1. VMnFeGa in F4̄3m, no. 216: GGA-PBEsol Debye temperature derived from elastic moduli 552.7 K